Computed values

* L12 Fe3Pd (Pm-3m, cubic), double counting: fixed, bands: r2scan, kelvin: 600: r2SCAN+DMFT at 600 K with a fixed double counting magnetic ions' share of the states at the poorer edge of the gap by DMFT, taken as 0 if there is no gap or a wide band sets it 0.00 %, mean lasting moment of the Fe atoms by DMFT 2.09 μB
* TiVNi4Zn2Sb4 (P-42m, tetragonal), j: 0.45, double counting: fixed, bands: pbesol, kelvin: 600: PBEsol+DMFT at 600 K with J = 0.45 eV and a fixed double counting magnetic ions' share of the states at the poorer edge of the gap by DMFT, taken as 0 if there is no gap or a wide band sets it 0.00 %
* HfPd6Ga (P4/mmm, tetragonal): PBEsol+DMFT at 600 K with a fixed double counting magnetic ions' share of the states at the poorer edge of the gap by DMFT, taken as 0 if there is no gap or a wide band sets it 0.00 %
* Co3Ni (Fm-3m, cubic), double counting: fixed, bands: r2scan, kelvin: 600: r2SCAN+DMFT at 600 K with a fixed double counting magnetic ions' share of the states at the poorer edge of the gap by DMFT, taken as 0 if there is no gap or a wide band sets it 0.00 %